{"compound": "hexagonal La2O3", "system": "Al–Si defect pair (Al_La–Si_La), charge -1, atom: Al with 4 O at 1.76 to 1.81 Å, part of the defect", "method": "r2SCAN ΔSCF", "remark": "such values missed their lab check, which had only other elements", "Al 2p core-level shift with respect to Al_La in the 0 charge state [eV]": -0.29, "initial-state term of ΔEB(Al 2p) (reference: Al on the La site, defect charge 0) [eV]": -0.28, "final-state component of the Al 2p CLS (vs. Al_La with q = 0) [eV]": -0.01}
{"compound": "amorphous HfO2 on amorphous Al2O3", "system": "Al atom (bonded to 5 O at 1.77 to 1.94 Å; 2.3 Å from the defect's centre; 2.1 Å into the amorphous Al2O3 from the interface) at interstitial H (charge +1; 1.9 Å into the amorphous Al2O3 from the interface) in a stack", "method": "HSE06 ΔSCF", "remark": "atoms' shifts narrowly missed their lab check; one small model of the interface; the frozen core made Al's shifts 12% off in test molecules", "ΔEB(Al 2p) relative to the same atom in the defect-free system [eV]": 0.78}